Computed values

the 180° domain wall on (100) in tetragonal BaTiO3, at -1% biaxial strain across the polar axis; DFT (PBEsol) (remark: the same calculation in r2SCAN+rVV10 missed its lab check); wall thickness 2ξ for a tanh profile: 2.2 Å
R3c-LiNbO$_3$, 180° wall on (11-20), Y wall, both axes perpendicular to the polar direction strained by +2%; r2SCAN meta-GGA; wall thickness 2ξ for a tanh profile: 2.6 Å